* LiFeAsO4 in I-4: r2SCAN+U (remark: the magnetic order is undecided) magnetic moment per atom 0.57 μB per atom